According to HSE06-D3(BJ)//r²SCAN+rVV10 with a ωB97M-V cluster correction, the etch step (*O)SiF3 + CH3F(g) → *OCH3 + SiF4(g) (CH3F breaking the last Si-O back bond; once the site has reacted with 1 HF) on F/SiO₂(0001) (α-quartz, F coverage 9.7 nm⁻²) (computational cell spanning 1.44 nm² in the surface plane) (remark: not checked against measurements) has an adsorption energy before reaction (negative if bound) of -0.21 eV.

According to HISS, the Y_{Si} defect in 4H-silicon carbide (Si_k site, net magnetic moment 0 μB when the charge is +1 and 1 μB when it is 0) (remark: the spin is unsure; may be a broken-symmetry spin state; this method missed its lab check) has a transition level above valence band (+1/0) of 0.49 eV and a transition level below conduction band (+1/0) of 3.19 eV.

According to rev-vdW-DF2, an ordered monolayer of the alkyne C8H6 (R-C≡CH → RCC* + ½ H2, R = phenyl) on bare RuAl(110) (3.19 molecules per nm², 2 per cell) (remark: not checked against measurements; r2SCAN+rVV10's magnetism here may be an artefact) has a reaction energy per molecule (from the uncoated surface and the gas, negative if favourable) of -2.51 eV, a reaction energy per area (from the uncoated surface and the gas, negative if favourable) of -8.0 eV/nm² and a work function of the uncoated surface of 4.95 eV.

According to GGA-PBEsol, random substitution of aluminum by silicon in rhodium aluminide [Pm-3m] (2.8 defects per 100 lattice sites, i.e. 6% of the Al sublattice) has a density of states at the Fermi level of 0.34 states/(eV atom).

According to r²SCAN, hydrogen interstitial at the In-core 30-degree Shockley partial in indium phosphide [F-43m] (Burgers vector 1/6⟨112⟩, line along ⟨110⟩, glide plane (111), core structure: glide set, with its core atoms paired along the line, one defect per 16.7 Å of line) has a distance from H to its nearest atom (in the bulk, charge +1) of 1.42 Å and a Löwdin charge of H (in the bulk, charge +1) of -0.02 e.

According to HSE, N_i near the a-HfO₂/a-InGaZn₄O₇ interface (0.6 Å into the amorphous HfO2 from interface 2, bonded to 3 O at charge +5, bonded to 1 Hf + 1 In + 1 O + 1 Zn at charge -1) (remark: one site in one model; its depth differs with its charge) has a net spin moment (charge state +4) of 1 μB, a length of the N atom's shortest bond, to O (charge state +4) of 1.292 Å, an intrinsic atomic orbital (IAO) charge of the N atom (charge state +4) of 0.55 e and a largest Hirshfeld spin of one atom, on N (charge state +4) of 0.43 μB.

According to r²SCAN+rVV10, one Ar atom on free-standing graphene with a four-atom hole (one C and its three neighbours) (at the transition state for permeation) has a deformation energy of the sheet of 1.01 eV and a net spin moment of 2 μB.

According to ωB97M-V/SMD//B3LYP-D4, the aqueous cleavage of the Si-O bond of SiF3-OGa(OH)2(H2O) (a cluster model of a silicate of Ga) by H3PO4 (3 further explicit waters, etchant at 1 mol/L, associative path) (remark: this method missed its lab check; includes the metal's uptake of water; the metal may hold too few waters; forms with a further bridge, which can be much lower, were left out) has an electronic energy of the reactant complex relative to the separated reactants of -104.6 kJ/mol, an electronic energy of the first transition state relative to the separated reactants (Si-O forms) of -73.1 kJ/mol, an electronic energy of the first intermediate relative to the separated reactants (adduct) of -100.9 kJ/mol, an electronic energy of the second transition state relative to the separated reactants (2 H transfers) of -71.4 kJ/mol, an electronic energy of the second intermediate relative to the separated reactants (adduct) of -94.9 kJ/mol and an electronic energy of the third transition state relative to the separated reactants (Si-O forms) of -67.1 kJ/mol.

According to PBEsol on r²SCAN geometries, the recoil ejection of W from the surface of bare WC(0001), ending in W (kick along the outward normal to the W atom, which has 3 W-C bonds to the surface and is outermost, 0.88 nm² cell at 0 K) (remark: not checked against measurements; the free atom's calculated spin isn't the real one's) has a frozen-atom removal energy (to take neutral W far away with every atom frozen) of 13.58 eV.

At the rev-vdW-DF2 on r²SCAN+rVV10 geometries level, the reaction Ge-Se + H2S → Ge-SH + H-Se of one molecule with one Ge-Se bond in a-GeSe₂ (one site picked for a low-lying product, d(Ge–Se) = 2.38 Å, ∠Ge–Se–Ge = 81°, attacked Ge bound to 4 Se, leaving Se to 2 Ge) (remark: the same calculation in r2SCAN+rVV10 missed its lab check on reaction energies; a learned potential made the glass) shows a reaction energy (from the free gas and the empty glass, negative if favourable) of -0.13 eV.

According to binary-encounter-Bethe (BEB) theory on G0W0 levels//ωB97X-D3(BJ), gaseous SiMe(OMe) (name: methoxo(methyl)silicon) (remark: not checked against measurements) has a total electron-impact ionization cross section at 10 eV of 0.351 Å², a total electron-impact ionization cross section at 12 eV of 0.847 Å², a total electron-impact ionization cross section at 15 eV of 2.04 Å², a total electron-impact ionization cross section at 20 eV of 4.63 Å², a total electron-impact ionization cross section at 30 eV of 8.26 Å² and a total electron-impact ionization cross section at 50 eV of 11.1 Å².

According to r²SCAN ΔSCF on r²SCAN+rVV10 geometries, a C atom (in C2H5Zn; bonded to 2 H, C and Zn) of the adsorbed product of the step ZnEt2 → ZnEt* + Et* on bare (10-10) facet of hexagonal wurtzite ZnO (adsorbed at an areal density of 0.75/nm²) (remark: not checked against measurements; the product may have lower forms) has a core-level C 1s binding-energy shift (relative to C bonded to 2 H, C and Zn in gaseous ZnEt2) of -0.21 eV, an initial-state part of the C 1s shift (relative to C bonded to 2 H, C and Zn in gaseous ZnEt2) of 0.99 eV and a final-state (screening) part of the C 1s shift (relative to C bonded to 2 H, C and Zn in gaseous ZnEt2) of -1.20 eV.

According to r²SCAN, ruthenium [Fm-3m] (under isotropic tensile stress) (remark: run without spin, though a magnetic state lies lower at the highest stress) has a strain energy (at 0.8% mean linear strain) of 7.5 meV/atom and a strain energy (at 2% mean linear strain) of 46.0 meV/atom.

At the LAK on r²SCAN geometries level, a Zn atom (bonded to 4 O; 2.86 Å from the defect) at an O vacancy holding one H (charge +1; as H on metal; the missing O was bonded to 2 In and 2 Zn; nearest metals In at 1.8 Å, In at 2.1 Å, Zn at 2.4 Å, Zn at 2.7 Å and Zn at 2.9 Å) in amorphous mixed oxide of indium, gallium and zinc in the atomic proportions 5:1:6 (remark: such values missed their lab check; a learned potential made the glass; includes a lasting rearrangement of the glass; the sign means little, as η is near 1) shows a quadrupole coupling C_Q of ⁶⁷Zn of -19.8 MHz.

At the TASK on r²SCAN geometries level, rutile GeO₂ (P42/mnm) with Hf at 2.08% of the Ge positions and a dopant density of 7.5 × 10²⁰ /cm³ (neutral dopants on a regular lattice, r2SCAN cell of the dopant-free crystal, SOC off) (remark: not checked against measurements) shows a dopant scattering potential for electrons (rms matrix element times cell volume, between states 0.62 Å⁻¹ apart and 1.07 eV from the band edge) of 16 eV Å³.

At the PBEsol on HSE06 geometries level, Ge on La's site next to Si on La's site in hexagonal La2O3 [P-3m1] (charge -1, spin 1/2, about C1 symmetry, nucleus: O with 1 Ge at 1.95 Å and 3 La at 2.40 to 2.43 Å, 1.95 Å from the atom with the most spin) (remark: this charge is never the stable one) shows an isotropic ¹⁷O hyperfine coupling a of -0.93 MHz, an axial ¹⁷O hyperfine coupling b (A∥ = a + 2b) of -7.46 MHz, a quadrupole coupling eQVzz/h of ¹⁷O of -2.92 MHz and a net spin on the atom (in its Voronoi cell) of 0.060 electrons.